Relaxed structures from a DFT study of As substituting for Si at the coincidence interface of tetragonal MoSi2(110) with TiN(001)

They can include metastable forms and reference structures, such as a clean host or a free molecule. Learned potentials proposed many of the starting structures, and made any amorphous part.

A periodic cell (AsMo36N48Si71Ti48), relaxed in r2SCAN with the first 42 atoms held:
204
Lattice="9.0347 0 0 -2.2909 11.755 0 0 0 22.8702" pbc="T T T"
N 0.234 2.967 19.016
N 0.354 5.9 19.038
N 3.402 5.889 19.049
N 6.381 5.885 19.012
N 0.542 8.801 19.038
N 3.549 8.817 19.012
N 6.528 8.812 19.049
N 0.661 11.735 19.016
Ti 1.741 4.432 19.087
Ti 7.868 4.49 19.138
Ti 1.939 7.335 19.089
Ti -1.043 7.367 19.089
Ti 2.062 10.212 19.138
Ti -0.845 10.27 19.087
N 3.169 2.986 19.243
N 6.285 2.974 19.232
Ti 4.832 4.366 19.161
Ti 5.098 10.336 19.161
N -2.274 11.716 19.243
N 3.646 11.728 19.232
Ti 4.453 1.367 19.298
Ti 7.768 1.58 19.298
Ti 4.965 7.351 19.362
Ti 1.593 1.473 19.489
Mo 2.753 3.388 21.63
Mo -1.858 11.313 21.63
Si 2.808 0.728 21.701
Si 0.378 2.219 21.701
Mo 7.155 3.436 21.716
Si 0.463 4.779 21.66
Si 2.681 6.054 21.713
Si 7.207 6.079 21.724
Si 2.723 8.623 21.724
Si 7.25 8.648 21.713
Si 0.433 9.923 21.66
Mo 2.775 11.266 21.716
Si 7.232 0.849 21.844
Si 4.989 2.098 21.844
Si 4.942 4.861 21.774
Si 4.988 9.841 21.774
Mo 0.448 7.351 21.876
Mo 4.965 7.351 21.97
Si 1.571 0.177 1.061
Si 6.094 0.158 1.12
Mo 3.828 1.475 1.093
Mo 8.371 1.503 1.093
Si 1.595 2.799 1.063
Si 6.105 2.818 1.121
Si -0.703 4.111 1.073
Si 3.805 4.088 1.073
Mo 1.566 5.377 1.128
Si -0.686 6.714 1.119
Si 1.56 8.017 1.119
Mo -0.692 9.354 1.125
Si 1.577 10.619 1.073
Si 6.105 10.643 1.071
Mo 6.09 5.377 1.158
Si 3.808 6.715 1.164
Si 6.101 8.016 1.165
Mo 3.818 9.353 1.156
Si 2.711 0.85 3.369
Si 7.237 0.859 3.367
Si 4.944 2.144 3.371
Si 0.436 2.153 3.37
Mo 2.697 3.45 3.368
Mo 7.22 3.448 3.373
Si 0.444 4.769 3.368
Si 4.957 4.771 3.373
Si 2.671 6.06 3.384
Si 7.195 6.067 3.385
Mo 0.428 7.378 3.389
Mo 4.946 7.379 3.399
Si 2.695 8.689 3.382
Si 7.22 8.697 3.384
Si 0.411 9.988 3.368
Si 4.934 9.985 3.37
Mo -1.841 11.308 3.362
Mo 2.67 11.308 3.372
Si 1.56 0.205 5.623
Si 6.077 0.199 5.617
Mo 3.816 1.519 5.634
Mo 8.347 1.509 5.631
Si 1.571 2.826 5.632
Si 6.085 2.827 5.623
Si -0.713 4.123 5.622
Si 3.798 4.117 5.632
Mo 1.553 5.423 5.645
Mo 6.072 5.424 5.637
Si -0.698 6.747 5.644
Si 3.819 6.745 5.649
Si 1.532 8.038 5.644
Mo -0.719 9.364 5.643
Mo 3.801 9.357 5.631
Si 1.549 10.659 5.622
Si 6.075 10.667 5.62
Si 6.057 8.039 5.65
Si 2.713 0.863 7.912
Si 7.226 0.887 7.879
Si 0.396 2.176 7.895
Si 4.917 2.159 7.889
Mo 2.67 3.451 7.932
Mo 7.202 3.454 7.869
Si 0.414 4.805 7.899
Si 4.926 4.81 7.884
Si 2.65 6.096 7.933
Si 7.18 6.099 7.909
Mo 0.4 7.426 7.888
Mo 4.929 7.406 7.886
Si 2.67 8.71 7.902
Si 0.388 10.008 7.911
Si 4.929 9.995 7.862
Mo -1.845 11.346 7.91
Mo 2.653 11.342 7.865
Si 7.204 8.719 7.957
Si 6.109 0.164 10.014
Si 6.031 2.897 10.023
Mo 6.041 5.44 10.029
Mo 3.806 9.391 10.007
Si 1.522 0.251 10.143
Si -0.808 4.233 10.133
Mo 1.477 5.456 10.066
Si 1.607 10.61 10.092
Si 6.036 10.672 10.086
Mo 3.894 1.469 10.197
Mo 8.254 1.538 10.229
Si 3.824 4.194 10.158
Si -0.708 6.779 10.222
Si 3.75 6.857 10.175
Si 1.509 8.043 10.204
Si 6.07 8.004 10.194
Mo -0.719 9.444 10.213
As 1.627 2.82 10.269
Ti 0.618 11.678 12.431
Ti 0.286 3.003 12.468
Ti 3.433 5.777 12.489
Ti 0.069 0.007 12.595
N 4.544 1.408 12.607
N 7.713 1.516 12.596
Ti 6.38 3.046 12.624
Ti 3.569 11.612 12.635
Ti 6.446 5.954 12.745
Ti 3.512 8.666 12.717
Ti 6.545 8.844 12.718
N -0.88 10.178 12.678
Ti 3.185 2.905 12.77
N 7.871 4.425 12.822
Ti 0.42 5.874 12.818
N -1.056 7.311 12.836
N 2.001 7.306 12.833
Ti 0.554 8.774 12.826
N 2.085 10.234 12.799
N 5.159 10.303 12.807
N 1.607 1.455 12.853
N 4.813 4.342 12.869
N 1.829 4.423 12.88
N 4.973 7.32 12.88
N 6.024 0.001 14.827
Ti 1.586 1.447 14.832
Ti 4.623 1.448 14.826
Ti 7.629 1.452 14.804
N 0.198 2.921 14.849
N 6.218 2.909 14.844
N 3.557 8.815 14.841
N 6.56 8.818 14.841
Ti 5.13 10.297 14.844
N -2.29 11.748 14.822
N 0.712 11.744 14.838
N 3.209 2.913 14.871
Ti 1.808 4.402 14.903
Ti 4.819 4.391 14.867
Ti 7.806 4.367 14.879
N 3.395 5.849 14.879
N 0.379 5.866 14.867
N 6.397 5.855 14.853
Ti -1.059 7.333 14.904
Ti 1.993 7.321 14.908
Ti 4.968 7.325 14.861
N 0.544 8.802 14.855
Ti -0.884 10.294 14.886
Ti 2.149 10.299 14.854
Ti -0.001 0.016 17.009
Ti 3.017 0.035 17.014
Ti 6.016 0.017 17.018
N 1.596 1.463 17.017
N 7.624 1.459 17.045
Ti 0.174 2.89 17.02
Ti 3.195 2.912 17.002
Ti 6.217 2.907 17.047
N 1.797 4.396 17.032
N 7.811 4.392 17.031
Ti 0.373 5.869 16.967
Ti 3.428 5.889 17.04
Ti 6.374 5.884 17.005
N 1.967 7.338 17.015
N 4.969 7.344 17.022
N -1.056 7.352 17.013
Ti 0.536 8.822 16.954
Ti 3.569 8.801 17.003
Ti 6.521 8.803 17.009
N -0.887 10.288 16.998
N 2.127 10.291 17.019
N 5.142 10.303 17.038
N 4.609 1.467 17.055
N 4.802 4.384 17.054

A periodic cell (AsMo36N48Si71Ti48), relaxed in r2SCAN with the first 42 atoms held:
204
Lattice="9.0347 0 0 -2.2909 11.755 0 0 0 22.8702" pbc="T T T"
N 0.234 2.967 19.016
N 0.354 5.9 19.038
N 3.402 5.889 19.049
N 6.381 5.885 19.012
N 0.542 8.801 19.038
N 3.549 8.817 19.012
N 6.528 8.812 19.049
N 0.661 11.735 19.016
Ti 1.741 4.432 19.087
Ti 7.868 4.49 19.138
Ti 1.939 7.335 19.089
Ti -1.043 7.367 19.089
Ti 2.062 10.212 19.138
Ti -0.845 10.27 19.087
N 3.169 2.986 19.243
N 6.285 2.974 19.232
Ti 4.832 4.366 19.161
Ti 5.098 10.336 19.161
N -2.274 11.716 19.243
N 3.646 11.728 19.232
Ti 4.453 1.367 19.298
Ti 7.768 1.58 19.298
Ti 4.965 7.351 19.362
Ti 1.593 1.473 19.489
Mo 2.753 3.388 21.63
Mo -1.858 11.313 21.63
Si 2.808 0.728 21.701
Si 0.378 2.219 21.701
Mo 7.155 3.436 21.716
Si 0.463 4.779 21.66
Si 2.681 6.054 21.713
Si 7.207 6.079 21.724
Si 2.723 8.623 21.724
Si 7.25 8.648 21.713
Si 0.433 9.923 21.66
Mo 2.775 11.266 21.716
Si 7.232 0.849 21.844
Si 4.989 2.098 21.844
Si 4.942 4.861 21.774
Si 4.988 9.841 21.774
Mo 0.448 7.351 21.876
Mo 4.965 7.351 21.97
Si 6.11 0.137 1.121
Si 1.586 0.157 1.063
Mo 3.844 1.454 1.095
Mo 8.387 1.482 1.095
Si 1.61 2.78 1.063
Si 6.122 2.799 1.122
Si -0.687 4.092 1.074
Si 3.82 4.068 1.072
Mo 1.582 5.357 1.129
Si -0.67 6.695 1.12
Si 1.575 7.996 1.12
Mo -0.677 9.334 1.13
Si 1.592 10.599 1.074
Si 6.12 10.623 1.072
Mo 6.106 5.358 1.16
Si 3.825 6.696 1.166
Si 6.116 7.995 1.166
Mo 3.834 9.333 1.16
Si 2.74 0.811 3.369
Si 7.266 0.821 3.37
Si 0.465 2.116 3.369
Si 4.973 2.105 3.371
Mo 2.725 3.413 3.368
Mo 7.25 3.412 3.377
Si 0.474 4.732 3.372
Si 4.987 4.735 3.374
Si 2.701 6.023 3.387
Si 7.225 6.03 3.388
Mo 0.457 7.34 3.394
Mo 4.975 7.34 3.406
Si 2.724 8.651 3.387
Si 7.249 8.658 3.389
Si 0.44 9.948 3.37
Si 4.962 9.947 3.373
Mo -1.812 11.27 3.369
Mo 2.698 11.27 3.376
Si 1.601 0.147 5.625
Si 6.118 0.142 5.619
Mo 3.857 1.462 5.635
Mo 8.387 1.459 5.635
Si 1.612 2.768 5.627
Si 6.127 2.771 5.62
Si -0.67 4.067 5.631
Si 3.84 4.062 5.627
Mo 6.117 5.368 5.645
Mo 3.842 9.301 5.641
Si 1.59 10.603 5.625
Si 6.117 10.61 5.627
Mo 1.599 5.372 5.654
Si -0.651 6.692 5.653
Si 3.862 6.69 5.659
Si 1.577 7.982 5.651
Si 6.099 7.983 5.658
Mo -0.671 9.299 5.652
Si 2.759 0.793 7.912
Si 7.281 0.81 7.875
Si 0.467 2.1 7.914
Si 4.97 2.086 7.878
Mo 2.723 3.39 7.911
Mo 7.266 3.389 7.893
Si 0.499 4.731 7.902
Si 4.986 4.739 7.875
Si 7.241 6.036 7.913
Mo 0.466 7.333 7.923
Mo 4.987 7.333 7.902
Si 2.726 8.639 7.916
Si 0.445 9.941 7.919
Si 4.98 9.923 7.872
Mo -1.794 11.267 7.901
Mo 2.702 11.273 7.868
Si 2.712 6.021 7.964
Si 7.26 8.65 7.965
Si 6.169 0.075 10.015
Si 6.046 2.783 10.031
Mo 6.111 5.35 10.018
Mo 3.858 9.303 10.025
Si 1.559 0.208 10.149
Si 3.863 4.071 10.096
Si 1.659 10.548 10.117
Si 6.097 10.597 10.088
Mo 3.926 1.408 10.21
Mo 8.33 1.426 10.171
Si 1.705 2.665 10.172
As -0.724 4.101 10.181
Mo 1.603 5.317 10.186
Si 3.841 6.731 10.214
Si 6.123 7.912 10.212
Si 1.598 7.977 10.236
Mo -0.649 9.377 10.191
Si -0.624 6.778 10.259
Ti 0.265 3.036 12.386
Ti 0.616 11.693 12.474
Ti 0.044 0.036 12.641
N 4.523 1.429 12.6
N 7.695 1.542 12.587
Ti 3.133 2.935 12.647
Ti 3.566 11.639 12.622
Ti 6.334 3.061 12.684
N 1.773 4.5 12.72
Ti 3.387 5.847 12.736
Ti 6.416 5.986 12.731
Ti 3.492 8.722 12.732
Ti 6.508 8.865 12.664
N -0.902 10.208 12.695
N 1.58 1.489 12.832
N 4.78 4.384 12.818
N 1.962 7.356 12.846
Ti 0.531 8.802 12.832
N 2.073 10.256 12.807
N 5.133 10.335 12.825
N 7.839 4.458 12.867
Ti 0.348 5.915 12.856
N -1.094 7.353 12.858
N 4.956 7.352 12.891
N 2.988 0.011 14.826
N 6.01 0.028 14.832
N 9.023 0.017 14.828
Ti 1.585 1.475 14.808
Ti 4.596 1.476 14.806
Ti 7.621 1.482 14.811
N 0.187 2.944 14.848
N 3.187 2.939 14.831
N 6.199 2.927 14.841
N 3.542 8.838 14.849
N 6.543 8.843 14.848
Ti 5.117 10.316 14.849
Ti 1.772 4.39 14.901
Ti 4.804 4.398 14.866
Ti 7.784 4.389 14.879
N 0.358 5.888 14.876
N 3.371 5.869 14.856
N 6.373 5.875 14.858
Ti -1.089 7.357 14.916
Ti 1.966 7.361 14.914
Ti 4.963 7.36 14.87
N 0.523 8.827 14.864
Ti -0.903 10.306 14.885
Ti 2.136 10.327 14.863
Ti 3.009 0.047 17.012
Ti 6.007 0.031 17.031
Ti 9.027 0.028 17.002
N 1.591 1.474 17.009
N 4.599 1.478 17.047
Ti 0.173 2.9 17.019
Ti 3.186 2.921 17.002
Ti 6.208 2.918 17.018
N 1.785 4.406 17.01
N 4.789 4.391 17.047
N 7.804 4.402 17.033
Ti 0.364 5.876 16.963
Ti 3.414 5.895 17.013
Ti 6.361 5.893 17.012
N 1.956 7.347 17.018
N -1.067 7.362 17.018
N 4.963 7.355 17.025
Ti 0.528 8.833 16.961
Ti 3.562 8.817 17.007
Ti 6.51 8.816 17.022
N -0.897 10.3 17.001
N 2.12 10.305 17.021
N 5.134 10.315 17.042
N 7.616 1.47 17.052

A periodic cell (AsMo36N48Si71Ti48), relaxed in r2SCAN with the first 42 atoms held:
204
Lattice="9.0347 0 0 -2.2909 11.755 0 0 0 22.8702" pbc="T T T"
N 0.234 2.967 19.016
N 0.354 5.9 19.038
N 3.402 5.889 19.049
N 6.381 5.885 19.012
N 0.542 8.801 19.038
N 3.549 8.817 19.012
N 6.528 8.812 19.049
N 0.661 11.735 19.016
Ti 1.741 4.432 19.087
Ti 7.868 4.49 19.138
Ti 1.939 7.335 19.089
Ti -1.043 7.367 19.089
Ti 2.062 10.212 19.138
Ti -0.845 10.27 19.087
N 3.169 2.986 19.243
N 6.285 2.974 19.232
Ti 4.832 4.366 19.161
Ti 5.098 10.336 19.161
N -2.274 11.716 19.243
N 3.646 11.728 19.232
Ti 4.453 1.367 19.298
Ti 7.768 1.58 19.298
Ti 4.965 7.351 19.362
Ti 1.593 1.473 19.489
Mo 2.753 3.388 21.63
Mo -1.858 11.313 21.63
Si 2.808 0.728 21.701
Si 0.378 2.219 21.701
Mo 7.155 3.436 21.716
Si 0.463 4.779 21.66
Si 2.681 6.054 21.713
Si 7.207 6.079 21.724
Si 2.723 8.623 21.724
Si 7.25 8.648 21.713
Si 0.433 9.923 21.66
Mo 2.775 11.266 21.716
Si 7.232 0.849 21.844
Si 4.989 2.098 21.844
Si 4.942 4.861 21.774
Si 4.988 9.841 21.774
Mo 0.448 7.351 21.876
Mo 4.965 7.351 21.97
Si 6.103 0.148 1.122
Si 1.579 0.167 1.063
Mo 3.837 1.465 1.097
Mo 8.379 1.493 1.097
Si 1.602 2.789 1.057
Si 6.115 2.809 1.12
Si -0.694 4.102 1.072
Si 3.813 4.078 1.07
Mo 1.575 5.368 1.131
Si -0.676 6.706 1.118
Si 1.569 8.008 1.118
Mo -0.682 9.344 1.131
Si 1.587 10.61 1.074
Si 6.114 10.634 1.072
Mo 6.1 5.369 1.161
Si 3.818 6.708 1.165
Si 6.11 8.007 1.164
Mo 3.829 9.344 1.162
Si 2.727 0.831 3.371
Si 7.256 0.841 3.372
Si 0.452 2.134 3.371
Si 4.961 2.123 3.369
Mo 2.71 3.43 3.364
Mo 7.238 3.433 3.378
Si 0.461 4.751 3.369
Si 4.978 4.757 3.366
Si 2.687 6.044 3.384
Si 7.216 6.053 3.382
Mo 0.447 7.36 3.397
Mo 4.965 7.36 3.406
Si 2.713 8.673 3.387
Si 7.237 8.681 3.389
Si 0.428 9.97 3.372
Si 4.951 9.967 3.375
Mo -1.823 11.29 3.371
Mo 2.686 11.291 3.38
Si 1.585 0.177 5.632
Si 6.103 0.171 5.624
Mo 3.842 1.495 5.641
Mo 8.374 1.485 5.639
Si 1.592 2.793 5.64
Si 6.118 2.791 5.617
Si -0.686 4.097 5.626
Si 3.804 4.078 5.571
Mo 6.098 5.399 5.644
Si -0.67 6.724 5.647
Si 3.836 6.732 5.647
Mo 3.826 9.332 5.643
Si 1.572 10.633 5.631
Si 6.101 10.642 5.632
Mo 1.582 5.398 5.659
Si 1.556 8.016 5.653
Si 6.08 8.015 5.659
Mo -0.692 9.333 5.656
Si 2.735 0.836 7.93
Si 7.266 0.854 7.888
Si 0.445 2.148 7.932
Si 4.96 2.078 7.897
Mo 2.702 3.418 7.924
Mo 7.236 3.422 7.874
Si 0.466 4.755 7.924
As 4.952 4.776 7.876
Si 7.268 6.093 7.922
Mo 0.44 7.384 7.916
Mo 4.961 7.368 7.9
Si 2.705 8.679 7.918
Si 0.419 9.978 7.929
Si 4.959 9.968 7.877
Mo -1.815 11.314 7.919
Mo 2.682 11.303 7.875
Si 2.643 6.09 7.966
Si 7.234 8.697 7.974
Si 6.141 0.122 10.025
Si 6.072 2.853 10.036
Mo 6.098 5.399 10.006
Mo 3.837 9.345 10.022
Si -0.741 4.162 10.127
Mo 1.55 5.365 10.149
Si 1.636 10.581 10.119
Si 6.072 10.642 10.102
Si 1.539 0.261 10.175
Mo 3.919 1.452 10.213
Mo 8.295 1.52 10.215
Si 1.634 2.747 10.184
Si 3.815 4.092 10.21
Si 3.802 6.794 10.235
Si 1.549 8.009 10.237
Si 6.106 7.955 10.222
Mo -0.682 9.41 10.211
Si -0.664 6.738 10.255
Ti 0.611 11.682 12.45
Ti 0.28 3.005 12.472
Ti 0.055 0.012 12.617
N 4.522 1.412 12.605
N 7.701 1.519 12.598
Ti 3.137 2.92 12.649
Ti 6.366 3.059 12.647
Ti 3.561 11.621 12.638
Ti 3.401 5.824 12.683
Ti 6.42 5.972 12.721
Ti 3.505 8.7 12.722
Ti 6.525 8.85 12.709
N -0.893 10.189 12.699
N 1.593 1.462 12.84
N 4.799 4.362 12.842
N 7.856 4.439 12.815
N 1.786 4.471 12.793
Ti 0.364 5.888 12.841
N -1.079 7.332 12.849
N 1.973 7.336 12.846
Ti 0.547 8.789 12.838
N 2.074 10.241 12.81
N 5.141 10.318 12.821
N 4.965 7.338 12.891
N 2.994 -0.001 14.834
N 6.014 0.016 14.834
N 9.029 0.003 14.828
Ti 1.591 1.464 14.814
Ti 4.601 1.465 14.806
Ti 7.619 1.462 14.806
N 0.191 2.93 14.84
N 3.195 2.927 14.845
N 6.208 2.914 14.838
N 3.548 8.825 14.847
N 6.55 8.83 14.849
Ti 1.792 4.395 14.899
Ti 4.81 4.385 14.861
Ti 7.789 4.375 14.871
N 0.365 5.875 14.872
N 3.381 5.857 14.857
N 6.383 5.86 14.851
Ti -1.079 7.339 14.91
Ti 1.974 7.344 14.912
Ti 4.966 7.342 14.87
N 0.531 8.813 14.866
Ti -0.893 10.299 14.892
Ti 2.144 10.315 14.863
Ti 5.118 10.303 14.852
Ti 3.012 0.041 17.015
Ti 6.011 0.026 17.026
Ti 9.028 0.021 17.009
N 1.593 1.469 17.01
N 4.603 1.473 17.049
N 7.619 1.465 17.047
Ti 0.173 2.896 17.017
Ti 3.191 2.918 17.016
Ti 6.211 2.913 17.029
N 1.789 4.399 17.016
N 4.795 4.386 17.047
N 7.807 4.396 17.027
Ti 0.366 5.87 16.964
Ti 3.418 5.889 17.023
Ti 6.366 5.885 17.009
N 1.96 7.342 17.017
N 4.965 7.348 17.023
N -1.064 7.355 17.016
Ti 0.531 8.826 16.96
Ti 3.564 8.809 17.006
Ti 6.515 8.809 17.016
N -0.893 10.293 17.003
N 2.122 10.298 17.022
N 5.137 10.309 17.042

A slab (AsMo36N48Si71Ti48), relaxed in r2SCAN with the first 42 atoms held:
204
Lattice="9.0347 0 0 -2.2909 11.755 0 0 0 33.37" pbc="T T F"
N 0.235 2.967 12.846
N 6.382 5.885 12.843
N 3.549 8.816 12.843
N 0.661 11.734 12.846
Ti 1.741 4.432 12.917
N 0.354 5.9 12.868
N 3.402 5.889 12.88
Ti 1.939 7.334 12.92
Ti -1.043 7.367 12.92
N 0.542 8.801 12.868
N 6.528 8.812 12.88
Ti -0.845 10.269 12.917
Ti 4.832 4.366 12.992
Ti 7.868 4.489 12.969
Ti 2.062 10.212 12.969
Ti 5.098 10.335 12.992
Ti 4.453 1.366 13.128
Ti 7.769 1.58 13.128
N 3.169 2.985 13.073
N 6.285 2.974 13.062
N -2.274 11.716 13.073
N 3.646 11.727 13.062
Ti 4.965 7.35 13.192
Ti 1.593 1.473 13.319
Si 2.808 0.728 15.532
Si 0.379 2.218 15.532
Mo 2.753 3.388 15.46
Mo 7.155 3.435 15.546
Si 0.463 4.778 15.491
Si 2.681 6.053 15.543
Si 7.25 8.648 15.543
Si 0.433 9.923 15.491
Mo -1.858 11.313 15.46
Mo 2.775 11.266 15.546
Si 4.943 4.86 15.604
Si 7.207 6.079 15.554
Si 2.724 8.622 15.554
Si 4.988 9.841 15.604
Si 7.232 0.849 15.675
Si 4.99 2.097 15.675
Mo 0.448 7.35 15.706
Mo 4.965 7.35 15.801
N 1.594 1.474 6.526
N 1.777 4.409 6.538
N 4.788 4.406 6.546
N 7.796 4.407 6.53
N -1.058 7.35 6.526
N 1.955 7.352 6.527
N 4.966 7.351 6.494
N -0.88 10.293 6.538
N 2.135 10.296 6.53
N 5.144 10.296 6.546
N 4.61 1.475 6.563
N 7.613 1.473 6.563
Ti 3.01 0.012 6.715
Ti 6.024 0.009 6.737
Ti 9.031 0.007 6.733
Ti 0.177 2.934 6.715
Ti 3.192 2.939 6.732
Ti 6.198 2.937 6.737
Ti 0.357 5.873 6.689
Ti 3.376 5.879 6.695
Ti 6.378 5.875 6.691
Ti 0.539 8.829 6.689
Ti 3.554 8.826 6.691
Ti 6.555 8.822 6.695
N -0.001 0.01 8.731
N 3.008 0.005 8.704
N 6.02 0.007 8.74
Ti 1.594 1.474 8.709
N 0.18 2.942 8.704
N 3.189 2.937 8.731
N 6.203 2.939 8.74
Ti 1.784 4.414 8.734
Ti 4.788 4.409 8.745
Ti 7.794 4.406 8.713
N 0.358 5.878 8.665
N 3.377 5.88 8.685
N 6.38 5.879 8.68
Ti 1.953 7.344 8.714
Ti -1.056 7.357 8.713
Ti 4.966 7.351 8.668
N 0.539 8.823 8.665
N 3.552 8.822 8.68
N 6.555 8.822 8.685
Ti -0.888 10.288 8.734
Ti 2.138 10.296 8.713
Ti 5.144 10.293 8.745
Ti 4.612 1.475 8.763
Ti 7.61 1.472 8.763
Ti 0.01 0.03 10.844
Ti 3.003 0.033 10.815
Ti 0.184 2.913 10.815
Ti 3.177 2.916 10.844
Ti 0.354 5.874 10.782
Ti 3.424 5.91 10.82
Ti 6.373 5.892 10.813
N 1.955 7.344 10.835
N -1.058 7.357 10.835
N 4.966 7.351 10.835
Ti 0.542 8.828 10.782
Ti 3.559 8.81 10.813
Ti 6.507 8.792 10.821
Ti 5.998 0.01 10.877
N 1.594 1.473 10.877
N 4.605 1.479 10.937
N 7.617 1.467 10.937
Ti 6.224 2.936 10.877
N 1.788 4.415 10.852
N 4.79 4.394 10.89
N 7.802 4.41 10.863
N -0.892 10.287 10.852
N 2.129 10.292 10.863
N 5.141 10.307 10.889
Si 6.106 0.143 17.829
Si 1.581 0.163 17.77
Mo 3.84 1.458 17.796
Mo 8.381 1.487 17.796
Si 1.605 2.783 17.769
Si 6.115 2.802 17.828
Si -0.691 4.097 17.779
Si 3.817 4.074 17.779
Mo 1.578 5.362 17.828
Si -0.675 6.699 17.825
Si 1.571 8.002 17.825
Mo -0.682 9.339 17.829
Si 1.587 10.604 17.779
Si 6.114 10.626 17.78
Mo 6.102 5.364 17.86
Si 3.819 6.7 17.873
Si 6.112 8.001 17.873
Mo 3.829 9.337 17.861
Si 2.73 0.819 20.08
Si 7.254 0.828 20.081
Si 0.457 2.125 20.08
Si 4.967 2.117 20.081
Mo 2.717 3.423 20.067
Mo 7.239 3.424 20.078
Si 0.462 4.74 20.077
Si 4.977 4.743 20.083
Si 2.695 6.034 20.099
Si 7.218 6.041 20.098
Mo 0.448 7.351 20.092
Mo 4.966 7.351 20.108
Si 2.714 8.661 20.098
Si 7.237 8.667 20.1
Si 0.433 9.96 20.08
Si 4.955 9.959 20.087
Mo -1.822 11.277 20.07
Mo 2.692 11.276 20.078
Si 1.589 0.163 22.339
Si 6.107 0.163 22.341
Mo 3.85 1.473 22.327
Mo 8.371 1.47 22.33
Si 1.597 2.781 22.335
Si 6.113 2.783 22.339
Si -0.681 4.08 22.344
Si 3.838 4.079 22.339
Mo 1.583 5.39 22.341
Mo 6.098 5.395 22.347
Mo -0.688 9.309 22.349
Mo 3.835 9.308 22.35
Si 1.575 10.619 22.347
Si -0.674 6.7 22.36
Si 3.851 6.704 22.378
Si 1.57 8 22.355
Si 6.083 7.999 22.372
Si 6.094 10.619 22.352
Si 2.736 0.825 24.617
Si 7.253 0.828 24.622
Si 0.448 2.119 24.613
Si 4.963 2.114 24.615
Mo 2.718 3.423 24.567
Mo 7.234 3.424 24.569
Si 0.469 4.74 24.621
Si 4.994 4.739 24.631
Si 2.692 6.027 24.624
Mo 0.454 7.344 24.588
Mo 4.97 7.354 24.647
Si 2.715 8.673 24.643
Si 0.422 9.954 24.625
Si 4.94 9.958 24.65
Mo -1.822 11.278 24.581
Mo 2.691 11.28 24.568
Si 7.214 6.037 24.653
Si 7.235 8.666 24.654
Si 6.075 0.158 26.842
Mo 3.846 1.462 26.768
Mo 8.367 1.497 26.765
Si 1.614 2.784 26.832
Si 6.133 2.777 26.842
Si 3.829 4.037 26.842
Si -0.707 4.07 26.842
Mo 6.112 5.346 26.785
Mo 1.596 5.354 26.777
Mo -0.689 9.314 26.783
Mo 3.786 9.351 26.791
Si 1.56 10.611 26.832
Si 1.568 0.168 26.858
Si 3.796 6.646 26.854
Si -0.592 6.682 26.883
Si 1.537 8.004 26.874
Si 6.115 10.691 26.87
As 5.966 7.949 27.328
